{"compound": "gaseous Mg(NCO)2⁻", "system": "doublet, anion of: bis(isocyanato)magnesium", "method": "ωB97X-D3(BJ)", "E_ZPE [eV]": 0.703, "lowest vibrational frequency in the harmonic approximation [1/cm]": 28, "highest normal-mode frequency (harmonic) [1/cm]": 2324}
{"compound": "C14 ScOs2", "system": "structure optimized with r2SCAN", "method": "LAK + Boltzmann transport with a constant relaxation time", "remark": "the same calculation in r2SCAN missed its lab check on Hall coefficients for a constant mean free path; a component's sign depends on the scattering that is assumed; so anisotropic that a polycrystal's value can lie far from the mean", "weak-field ordinary Hall coefficient at 295 K with the magnetic field along the a axis [×10⁻¹⁰ m³/C]": 0.570, "295 K low-field ordinary Hall coefficient (B along c, electrons negative, holes positive) [×10⁻¹⁰ m³/C]": 0.271, "295 K ordinary Hall coeff. (low field, avg. over directions, − for electrons, + for holes) [×10⁻¹⁰ m³/C]": 0.470}